Computed values

Compound	Symmetry	Method	Mean electron mass [m_e]
Zn₃P₂S₈	#118	r2SCAN meta-GGA	1.20